Computed values

We ran DFT (PBEsol) on zinc at a Σ3 (112)[11̄0] symmetrical tilt grain boundary in face-centered cubic copper (1.6 solute atoms/nm²) (remark: the same calculation in r2SCAN missed its lab check) and found that its segregation energy from its most stable site in bulk Cu (negative if bound) (most stable site) is -0.07 eV.